Zn₂Ag₄Si₂Se₃S₅ [#1]; hybrid DFT (HSE06) (remark: doubtful: it includes the strain energy of another functional's geometry); mixing enthalpy with respect to Pmn21 Ag₂ZnSiS₄ and Pmn21 Ag₂ZnSiSe₄: -0.236 meV per atom
Ag2ZnSiSe2S2 [Pc]; DFT (LDA) (remark: doubtful: it includes the strain energy of another functional's geometry); mixing enthalpy with respect to Pmn21 Ag₂ZnSiS₄ and Pmn21 Ag₂ZnSiSe₄: 1.936 meV per atom